Simulation summary

Formula & Symmetry & System & Method & Result \\
\hline
CaPbTl2Se2Br2 & R3m & 1 + 1 superlattice & r2SCAN+rVV10 & volumetric mass density 6.371 g/cc; average nearest-neighbor distance ⟨d$_{NN}$⟩ 3.024 Å; unit-cell edge length a 4.287 Å; unit-cell edge length c 47.84 Å; average bond length from Ca to its 6 closest atoms 2.958 Å; average bond length from Pb to its 6 closest atoms 3.062 Å \\
Ba$_2$PtCuBi$_2$ & P-6m2 & - & BLYP & D(E) averaged from about 0.4 eV below to about 0.4 eV above E$_F$ 0.492 states/eV per atom \\
NaPoS$_2$ & I4$_1$/amd & - & MS2 & D(E) averaged from about 0.4 eV below to about 0.4 eV above E$_F$ 0.212 states/eV per atom \\
MgTaPtAu & P4/mmm & superlattice period 2 + 2 & TPSS & D(E) averaged from about 0.4 eV below to about 0.4 eV above E$_F$ 0.551 states/eV per atom \\